Simulation summary

Formula, Symmetry, Method, Remark, Result
CoNi3Al2, P2/m, MACE-MPA-0 (machine-learned potential), -, Voigt–Reuss–Hill shear modulus 71.95 GPa; Young's modulus E in the Hill approximation 188.8 GPa; isotropic Poisson ratio (VRH) 0.312; longitudinal wave velocity of the polycrystalline aggregate 6.181 km/s; transverse sound velocity v_t of the polycrystalline aggregate 3.231 km/s; Debye characteristic temperature from elastic data 475.3 K
GaAl4P2As3, I-4m2, PET-OMat-S (machine-learned potential), -, Voigt–Reuss–Hill shear modulus 42.59 GPa; Young's modulus E in the Hill approximation 106.5 GPa; C11 135.5 GPa; C12 26.44 GPa; C13 51.52 GPa; C33 110.6 GPa
CdAl₄As₄S, R3m, SevenNet-l3i5 (machine-learned potential), -, Voigt–Reuss–Hill shear modulus 27.29 GPa; Young's modulus E in the Hill approximation 71.41 GPa; C11 103.0 GPa; C12 43.05 GPa; C13 38.55 GPa; C33 112.8 GPa
PbAlBHfSe₆, R3, MACE-MPA-0+D3(BJ) (machine-learned potential), -, Voigt–Reuss–Hill shear modulus 12.63 GPa; Young's modulus E in the Hill approximation 33.92 GPa; ω_max(Γ) of the simulation cell 579.9 cm⁻¹; isotropic Poisson ratio (VRH) 0.343; longitudinal wave velocity of the polycrystalline aggregate 2.943 km/s; transverse sound velocity v_t of the polycrystalline aggregate 1.438 km/s
TiIrCdAl, F4̄3m, rVV10, -, Voigt–Reuss–Hill shear modulus 27.41 GPa; Young's modulus E in the Hill approximation 77.56 GPa; C11 157.5 GPa; C12 149.2 GPa; C44 72.67 GPa
YAgOS, R3̄m, MACE-MPA-0 (machine-learned potential), -, Voigt–Reuss–Hill shear modulus 35.56 GPa; Young's modulus E in the Hill approximation 92.98 GPa; C11 123.0 GPa; C12 59.90 GPa; C13 63.31 GPa; C33 105.5 GPa
Mo4AsP7, P3m1, DFT (PBEsol), -, Voigt–Reuss–Hill shear modulus 76.99 GPa; Young's modulus E in the Hill approximation 197.1 GPa; ω_max(Γ) of the simulation cell 533.3 cm⁻¹; formation energy referenced to the P6̄m2 phases of MoAs₂ and MoP₂ 8.023 meV atom⁻¹; isotropic Poisson ratio (VRH) 0.280; longitudinal wave velocity of the polycrystalline aggregate 6.619 km/s
Cu₆SnSb, Fm3̄m, PET-OMat-S (machine-learned potential), -, Voigt–Reuss–Hill shear modulus 27.52 GPa; Young's modulus E in the Hill approximation 76.04 GPa; C11 143.5 GPa; C12 88.93 GPa; C44 27.66 GPa; isotropic Poisson ratio (VRH) 0.382
CaAl₂Te₄, P4/nbm, SevenNet-l3i5 (machine-learned potential), -, Voigt–Reuss–Hill shear modulus 12.16 GPa; Young's modulus E in the Hill approximation 31.60 GPa; C11 31.19 GPa; C12 23.78 GPa; C13 15.33 GPa; C33 73.71 GPa
HfRu2Si2, I4/mmm, SevenNet-0 (machine-learned potential), -, Voigt–Reuss–Hill shear modulus 14.85 GPa; Young's modulus E in the Hill approximation 43.27 GPa; C11 206.2 GPa; C12 125.0 GPa; C13 141.8 GPa; C33 294.4 GPa
ordered PbS₀.₂₅Se₀.₅Te₀.₂₅, P4/mmm, DFT (PBEsol), -, Voigt–Reuss–Hill shear modulus 28.14 GPa; Young's modulus E in the Hill approximation 71.46 GPa; C11 88.46 GPa; C12 57.29 GPa; C13 10.58 GPa; C33 132.0 GPa
Ba₂TlVO₆, Fm3̄m, DFT (PBEsol), -, Voigt–Reuss–Hill shear modulus 64.12 GPa; Young's modulus E in the Hill approximation 166.5 GPa; C11 231.8 GPa; C12 90.54 GPa; C44 60.11 GPa
Cs₂TeO₄, I4̄2m, DFT-LDA, -, Voigt–Reuss–Hill shear modulus 1.19 GPa; Young's modulus E in the Hill approximation 3.49 GPa; C11 26.20 GPa; C12 20.36 GPa; C13 15.75 GPa
Mg₂ZnN₂, C2/m, SevenNet-l3i5 (machine-learned potential), -, Voigt–Reuss–Hill shear modulus 36.33 GPa; Young's modulus E in the Hill approximation 95.74 GPa; isotropic Poisson ratio (VRH) 0.318; longitudinal wave velocity of the polycrystalline aggregate 6.321 km/s; transverse sound velocity v_t of the polycrystalline aggregate 3.267 km/s; Debye characteristic temperature from elastic data 453.3 K
AgK₂Rb₂F₅, C2/m, PET-MAD-S 1.6+D3(BJ) (machine-learned potential), doubtful: the cell is unstable against strain in DFT, Voigt–Reuss–Hill shear modulus 12.52 GPa; Young's modulus E in the Hill approximation 33.89 GPa; isotropic Poisson ratio (VRH) 0.354; longitudinal wave velocity of the polycrystalline aggregate 3.725 km/s; transverse sound velocity v_t of the polycrystalline aggregate 1.771 km/s; Debye characteristic temperature from elastic data 223.0 K
MgNi₂Ga, P6₃/mmc, PET-OMat-S (machine-learned potential), -, Voigt–Reuss–Hill shear modulus 47.72 GPa; Young's modulus E in the Hill approximation 122.8 GPa; C11 194.8 GPa; C12 92.33 GPa; C13 50.20 GPa; C33 123.9 GPa